Computed values

In3Al2P5 (space group P4/mmm) by GFN1-xTB (tight binding) => lowest optical-branch frequency at the BZ center (negative for an imaginary mode) 18.31 cm-1